{"compound": "AgLaO2", "space_group": "No. 166", "method": "the RPA on a second structure type (on r²SCAN's orbitals)", "relative energy of the chalcopyrite polymorph in the random-phase approximation [meV atom⁻¹]": 274, "absolute RPA energy difference relative to the chalcopyrite structure [meV atom⁻¹]": 274}
{"compound": "ScRbS2", "space_group": "No. 166", "method": "the RPA on a second structure type (on r²SCAN's orbitals)", "relative energy of the chalcopyrite polymorph in the random-phase approximation [meV atom⁻¹]": 195, "absolute RPA energy difference relative to the chalcopyrite structure [meV atom⁻¹]": 195}